First-principles data

Zn₃MoN₄ (space group P4̄3m), temperature: 300; Boltzmann equation in PET-MAD, on a structure that the potential relaxed and DFT didn't; mean lattice thermal conductivity at 300 K by the Boltzmann equation in a learned potential 45.01 W/(m K); lattice thermal conductivity in its best direction at 300 K by the Boltzmann equation in a learned potential 45.01 W/(m K); lattice thermal conductivity in its worst direction at 300 K by the Boltzmann equation in a learned potential 45.01 W/(m K); ratio of the best direction's lattice thermal conductivity to the worst's at 300 K by the Boltzmann equation in a learned potential 1.00; mean lattice thermal conductivity with one isotope of each element at 300 K by the Boltzmann equation in a learned potential 51.35 W/(m K); mean width of the phonons, as a share of their frequency, at 300 K by the Boltzmann equation in a learned potential 0.74 %
K2PrSbS4 (space group P21); r2SCAN+rVV10; formation energy -1.47 eV per atom
Ti₃AlO (space group Pm3̄m); r2SCAN; volume 13.8 Å³ per atom
SrCaAgInAs₂H₂ (space group Pmna); HSE06; frequency of the strongest infrared line in HSE06 822 cm⁻¹; strength of the strongest infrared line in HSE06 5651 km/mol per formula unit; strength per volume of all the infrared lines in HSE06 89.13 km/mol per Å³; share of the strongest infrared line in the strength of all, in HSE06 41 %; highest vibration at Γ, without the longitudinal shift, in HSE06 948 cm⁻¹